[DFT (r2SCAN)] Sc3Bi2S (P-3m1): shear modulus of elasticity = 43 GPa, Young's modulus of elasticity = 108 GPa
[DFT (r2SCAN)] BaPd4P2 (P42/mnm): shear modulus of elasticity = 32 GPa, Young's modulus of elasticity = 88 GPa
[DFT (r2SCAN)] Ti5Sn3 (P6_3/mcm, No. 193): shear modulus of elasticity = 54 GPa, Young's modulus of elasticity = 140 GPa
[r2SCAN+rVV10] HfTa2Se6 (C2/m): shear modulus of elasticity = 28 GPa, Young's modulus of elasticity = 68 GPa
[r2SCAN+rVV10] RbLaS4 (P4/nbm): shear modulus of elasticity = 22 GPa, Young's modulus of elasticity = 56 GPa
[DFT (PBEsol)] ordered V3Ge0.5Si0.5 (Pm-3, No. 200): shear modulus of elasticity = 61 GPa, Young's modulus of elasticity = 167 GPa
[r2SCAN+rVV10] PdSO3 (P2_1/m, No. 11): shear modulus of elasticity = 24 GPa, Young's modulus of elasticity = 62 GPa
[DFT (r2SCAN)] Gd2Ti2O7 (Fd-3m): shear modulus of elasticity = 107 GPa, Young's modulus of elasticity = 273 GPa
[r2SCAN+rVV10] NdScSb (I4/mmm, No. 139): shear modulus of elasticity = 38 GPa, Young's modulus of elasticity = 96 GPa
[r2SCAN+U+rVV10] orthorhombic CaMoO3: shear modulus of elasticity = 84 GPa, Young's modulus of elasticity = 218 GPa
[DFT (r2SCAN)] CaPdCu (Pnma, No. 62): shear modulus of elasticity = 27 GPa, Young's modulus of elasticity = 73 GPa
[DFT (r2SCAN)] RePt8 (I4/mmm, No. 139): shear modulus of elasticity = 83 GPa, Young's modulus of elasticity = 226 GPa